First-principles data

K4Ag6BaF24 (P1); hybrid DFT (HSE06); calculated direct gap E_g^dir 1.44 eV; calculated SOC-corrected band gap 1.37 eV
Bi2Po2S (R-3m); r2SCAN+D4; ρ_calc 8.64 g cm⁻³; signed distance to the hull of all other phases (positive above) -7 meV/atom